DFT-PBEsol run on Mg2C3 [C2/m], (010) surface, 7.0 Å film finished: ionization energy = 4.2 eV
DFT (LDA) run on ordered InSe₀.₅S₀.₅ [P6₃mc, hexagonal], ultrathin sheet, 4L finished: ionization energy = 5.6 eV
vdW-DF2 run on ordered Mg₀.₅Cd₀.₂₅Zn₀.₂₅O (100) surface [I4̄2m, tetragonal], 11.8 Å thick film finished: ionization energy = 6.6 eV
r²SCAN+rVV10 run on germanium diiodide [P3̄m1, trigonal], ultrathin sheet, 4L finished: ionization energy = 5.9 eV
hybrid DFT (HSE06) run on LuSF (112̄0) surface [R3̄m, rhombohedral], 3.9 Å thick film finished: ionization energy = 7.3 eV
r²SCAN+D3(BJ) run on ordered In₀.₅Ga₀.₅P₀.₇₅As₀.₂₅ (112̄0) surface [P3m1, trigonal], 10.1 Å thick film finished: ionization energy = 5.3 eV
DFT (r2SCAN) run on AcZnPO (100) surface [P4/nmm, tetragonal], 18.3 Å thick film finished: ionization energy = 3.8 eV
vdW-DF2 run on ordered Ga₀.₆Al₀.₄P₀.₄Sb₀.₆ (112̄0) surface [R3m, rhombohedral], 8.3 Å thick film finished: ionization energy = 5.2 eV
HISS run on ScInN2 [Pmc21], (010) surface, 6.1 Å film finished: ionization energy = 6.1 eV
vdW-DF2 run on InGaSSe₂ [R3m, rhombohedral], ultrathin sheet, 1-layer (remark: doubtful) finished: ionization energy = 5.5 eV
DFT (r2SCAN) run on Ag₂CdGeS₄ (100) surface [I4̄2m, tetragonal], 5.6 Å thick film finished: ionization energy = 6.1 eV
DFT-PBEsol run on MgCu₂SiS₂Se₂ (110) surface [Fmm2, orthorhombic], 5.5 Å thick film finished: ionization energy = 5.9 eV
WC run on Pb₂SnSe₃ (010) surface [Cmmm, orthorhombic], 9.1 Å thick film finished: ionization energy = 4.2 eV
hybrid DFT (HSE06) run on cesium copper tribromide (100) surface [I4/mmm, tetragonal], 3.7 Å thick film finished: ionization energy = 6.4 eV
HISS run on TiMn₂S₆, ultrathin sheet finished: ionization energy = 6.3 eV
GAM run on potassium cuprate(III) [Cmcm, orthorhombic], (100) surface, 4.5 Å thick film finished: ionization energy = 3.2 eV
DFT-PBEsol run on ordered MoS₀.₅SeTe₀.₅, Sb_{Te} center in a sheet, 12.5% Sb-doped (remark: doubtful) finished: ionization energy = 5.2 eV
r²SCAN+rVV10 run on Mn₂SnS₆ [C2/m, monoclinic], ultrathin sheet, 1-layer finished: ionization energy = 6.4 eV
DFT (r2SCAN) run on NaAgN₂O₄ (100) surface [Fdd2, orthorhombic], 9.6 Å thick film finished: ionization energy = 5.8 eV
PBEsol+D3(BJ) run on La₂OSe₂ (110) surface [Cmc2₁, orthorhombic], 4.0 Å thick film finished: ionization energy = 4.1 eV
WC run on ordered GeS₀.₂₅Se₀.₇₅, Te_{Se} center (site 1 of 2) in a sheet, 16.7% Te-doped finished: ionization energy = 4.3 eV
r²SCAN+rVV10 run on BiTe₂Br₄ [P1̄, triclinic], ultrathin sheet, 2L finished: ionization energy = 6.7 eV
rSCAN run on Sb₂STe₂, ultrathin sheet (remark: doubtful) finished: ionization energy = 5.6 eV
hybrid DFT (HSE06) run on NaAcPb₂S₄ (100) surface [I4/mmm, tetragonal], 11.8 Å thick film finished: ionization energy = 4.7 eV
DFT (r2SCAN) run on ordered Hf₀.₇₅Ti₀.₂₅S₀.₅Se₁.₅ [C2/m, monoclinic], ultrathin sheet, 1-layer finished: ionization energy = 5.8 eV
DFT-PBEsol run on Cs4TlCl5 [I4], (110) surface, 22.7 Å film finished: ionization energy = 4.9 eV
DFT (r2SCAN) run on SrGeSe₃ (001) surface [C2/m, monoclinic], 18.8 Å thick film finished: ionization energy = 5.1 eV
r²SCAN+D4 run on At₂Br, ultrathin sheet finished: ionization energy = 6.1 eV
DFT (r2SCAN) run on KSbF6 [Fm-3m], (001) surface, 4.5 Å film finished: ionization energy = 9.9 eV
r²SCAN+D3(BJ) run on SnPtS₃Se [Cm, monoclinic], ultrathin sheet, 1-layer (remark: doubtful) finished: ionization energy = 6.4 eV
HISS run on In₃AsSSe₂ (100) surface [Pmn2₁, orthorhombic], 4.1 Å thick film finished: ionization energy = 6.6 eV
DFT (r2SCAN) run on Li₂CdSiS₄ (100) surface [I4̄, tetragonal], 8.4 Å thick film finished: ionization energy = 5.7 eV